- LaAlTa2O8 in P2: DFT-LDA (remark: doubtful: it includes the strain energy of another functional's geometry) E_f -3.31 eV atom⁻¹
- Ag2Cu7 in Immm: GAM (remark: doubtful: it includes the strain energy of another functional's geometry) E_f 0.10 eV atom⁻¹
- Y2SnS in I41/amd: RPA@r²SCAN E_f -1.53 eV atom⁻¹
- ordered Sr3.5Ca0.5NiS6 in R32: GGA-PBEsol E_f -1.56 eV atom⁻¹
- Hf4Te5S3 in Cm: optB88-vdW (remark: doubtful: it includes the strain energy of another functional's geometry) E_f -1.23 eV atom⁻¹
- In5Se in Cm: r2SCAN meta-GGA (remark: doubtful: it includes the strain energy of another functional's geometry) E_f -0.15 eV atom⁻¹
- AlAuNiZr in P-3m1: r2SCAN meta-GGA E_f -0.64 eV atom⁻¹
- Al2Mg7Zn2 in C2/m: HSE06 hybrid DFT (remark: doubtful: it includes the strain energy of another functional's geometry) E_f 0.00 eV atom⁻¹
- Sc2Zr2Ag in I4/mmm: r2SCAN meta-GGA E_f -0.10 eV atom⁻¹
- As3BiS7Sn in Cm: GGA-PBEsol E_f -0.20 eV atom⁻¹
- AgCl4CoCs2I2 in C2/m: DFT-LDA (remark: doubtful: it includes the strain energy of another functional's geometry) E_f -1.19 eV atom⁻¹
- Bi4SbY5 in I4/m: GGA-PBEsol E_f -1.01 eV atom⁻¹